single Sn adatom at a close-packed step of Rh(100) by RPBE (remark: the same calculation in r2SCAN+rVV10 missed its lab check on metal adatoms) → adsorption energy at the step's foot, from the free atom (negative if bound) -4.922 eV